Calculated properties

With r2SCAN meta-GGA, we obtain for Hf2BN (Cmcm) an enthalpy of formation of -1.34 eV/atom. Calculations on NbTe2 (P-6m2) with r²SCAN+rVV10 yield an enthalpy of formation of -0.54 eV/atom. Calculations on Zr2SnO5 (Cmmm) with HSE06 hybrid DFT yield an enthalpy of formation of -2.75 eV/atom. With r2SCAN meta-GGA, we obtain for Sc3Ti2N4 (C2/m) an enthalpy of formation of -1.90 eV/atom. Calculations on wurtz-stannite Li2CdGeO4 with r2SCAN meta-GGA yield an enthalpy of formation of -1.93 eV/atom. Calculations on Na2PtC2 (P-3m1) with r²SCAN+rVV10 yield an enthalpy of formation of -0.09 eV/atom. With r2SCAN meta-GGA, we obtain for Ti6VO12 (R-3) an enthalpy of formation of -3.16 eV/atom. Calculations on Ba3CdGa (Cmcm) with r²SCAN+rVV10 yield an enthalpy of formation of -0.32 eV/atom. With r2SCAN meta-GGA, we obtain for Ca2GeO4 (Pnma) an enthalpy of formation of -2.80 eV/atom. With r²SCAN+rVV10, we obtain for BaSe3 (P-421m) an enthalpy of formation of -1.27 eV/atom. With r²SCAN+rVV10, we obtain for Ag2GeTeS2 (Cmc21) an enthalpy of formation of -0.19 eV/atom. With r2SCAN meta-GGA, we obtain for Nb2B (I4/m) an enthalpy of formation of -0.53 eV/atom. Calculations on NdAuGa3 (I4mm) with GGA-PBEsol yield an enthalpy of formation of -0.65 eV/atom. Calculations on FeCoAl2 (P4/mmm) with GGA-PBEsol yield an enthalpy of formation of -0.48 eV/atom. Calculations on CaSbO3 (R3) with r2SCAN meta-GGA yield an enthalpy of formation of -2.21 eV/atom. With rev-vdW-DF2, we obtain for Sc3Zr2N4 (P-3m1) an enthalpy of formation of -1.85 eV/atom.